Simulation summary

Crystal	Symmetry	Functional	Calculated least direct gap [eV]
YCr(BO3)2	R-3	r2SCAN+U	3.51
tetragonal Cs2PdF4	I4/mmm	HSE06 hybrid DFT	4.61